DFT-PBEsol run on YbAu2 (110) (space group I4/mmm, #139), 5.2 Å thick film finished: surface energy = 0.8 J/m²
PET-OMat-S (machine-learned potential) run on TmSeO3Cl (010) (space group Pnma, #62), 6.9 Å thick film finished: surface energy = 0.4 J/m²
DFT-PBEsol run on Sc2RuNi (110) (space group P4/mmm, #123), 9.0 Å thick film finished: surface energy = 2.0 J/m²
DFT-r2SCAN run on VFe2Pt2 (001) (space group C2/m, #12), 8.5 Å thick film (remark: doubtful: it includes the strain energy of another functional's geometry) finished: surface energy = 2.3 J/m²
r2SCAN+rVV10 run on TlCdCrCl6 (space group P312), (11-20) surface, 9.7 Å film (remark: doubtful: it includes the strain energy of another functional's geometry) finished: surface energy = 0.4 J/m²
MACE-MPA-0 (machine-learned potential) run on TaVGe (010) (space group Pnma, #62), 3.4 Å thick film finished: surface energy = 2.1 J/m²
HISS run on Zr4CuC2N (space group R-3m), (11-20) surface, 8.2 Å film (remark: doubtful: it includes the strain energy of another functional's geometry) finished: surface energy = 2.6 J/m²
DFT-HSE06 run on SrCaAg (110) (space group C2/m, #12), 8.1 Å thick film (remark: doubtful: it includes the strain energy of another functional's geometry) finished: surface energy = 0.6 J/m²
SevenNet-l3i5 (machine-learned potential) run on KCO2H (010) (space group Cmcm, #63), 10.2 Å thick film finished: surface energy = 0.2 J/m²
DFT-PBEsol run on AuIn8 (100) (space group I4/mmm, #139), 9.8 Å thick film finished: surface energy = 0.4 J/m²
PET-MAD-S 1.6 (machine-learned potential) run on SrMgAu2Ge2 (space group P-3m1), (11-20) surface, 6.6 Å film finished: surface energy = 0.8 J/m²
DFT-r2SCAN run on Ti6MnP2 (space group P-62m), (10-10) surface, 5.9 Å film (remark: doubtful: the reference from which the result counts may be unsound) finished: surface energy = 1.8 J/m²
DFT-r2SCAN run on CoNi3Cu2 (11-20) (space group P3m1, #156), 7.4 Å thick film finished: surface energy = 2.3 J/m²
PET-OMAD-S (machine-learned potential) run on CaPd2SiP (space group I4mm), (100) surface, 4.1 Å film finished: surface energy = 1.1 J/m²
DFT-HSE06 run on Ta2WTiC4 (100) (space group I-4m2, #119), 4.4 Å thick film (remark: doubtful: it includes the strain energy of another functional's geometry) finished: surface energy = 1.7 J/m²
BEEF-vdW run on Hf2RuRh (110) (space group Fm-3m, #225), 4.6 Å thick film (remark: doubtful: it includes the strain energy of another functional's geometry) finished: surface energy = 1.8 J/m²
DFT-r2SCAN run on La2Pd6In (10-11) (space group P-3m1, #164), 7.7 Å thick film finished: surface energy = 1.1 J/m²
WC run on HfNiAuAl (10-10) (space group P-3m1, #164), 7.3 Å thick film (remark: doubtful: it includes the strain energy of another functional's geometry) finished: surface energy = 2.4 J/m²
MACE-MPA-0 (machine-learned potential) run on Zr2Sn (space group P4/nmm), (100) surface, 6.1 Å film finished: surface energy = 1.4 J/m²
MACE-MPA-0 (machine-learned potential) run on Rh2CoSe6 (110) (space group C2/m, #12), 7.2 Å thick film finished: surface energy = 0.8 J/m²
DFT-r2SCAN run on InAuNiSn (space group C2/m), (010) surface, 10.3 Å film finished: surface energy = 1.0 J/m²
r2SCAN+rVV10 run on CrSbS3 (001) (space group Pnma, #62), 18.8 Å thick film finished: surface energy = 0.3 J/m²
DFT-PBEsol run on Mg3Y3IrPt2 (space group P-62m), (10-10) surface, 18.9 Å film finished: surface energy = 1.3 J/m²
DFT-r2SCAN run on Ta3Ni2 (110) (space group I4/mmm, #139), 4.5 Å thick film finished: surface energy = 2.5 J/m²
HISS run on ThCrS3 (001) (space group Pnma, #62), 5.8 Å thick film (remark: not the ground state; doubtful: it includes the strain energy of another functional's geometry) finished: surface energy = 0.4 J/m²
DFT-HSE06 run on α-GaF3 (10-10), 4.3 Å thick film (remark: doubtful: the cells may differ in a second way, such as a distortion that only some of them made, so their differences needn't come from the stated change) finished: surface energy = 0.4 J/m²
DFT (LDA) run on bcc Ta (311), 6.4 Å thick film (remark: doubtful: it includes the strain energy of another functional's geometry) finished: surface energy = 3.1 J/m² [measured: Ta (Im-3m): mean surface energy 2.5 J/m² (solid at melting point)]
DFT-PBEsol run on MgPb2SnSe4 (space group C2/m), (010) surface, 10.4 Å film finished: surface energy = 0.5 J/m²
PET-OMat-S+D3(BJ) (machine-learned potential) run on In2Ga4As3Sb3 (10-10) (space group P31m, #157), 19.1 Å thick film finished: surface energy = 0.6 J/m²
MS-B86bl run on MgZrRhIn (110) (space group F-43m, #216), 9.3 Å thick film (remark: doubtful: it includes the strain energy of another functional's geometry) finished: surface energy = 1.4 J/m²
SCAN+rVV10 run on Zn2ZrF8 (001) (space group C2/m, #12), 8.5 Å thick film (remark: doubtful: it includes the strain energy of another functional's geometry) finished: surface energy = 0.3 J/m²
SevenNet-l3i5 (machine-learned potential) run on Mo2Co3Si4 (010) (space group Imm2, #44), 11.6 Å thick film finished: surface energy = 2.1 J/m²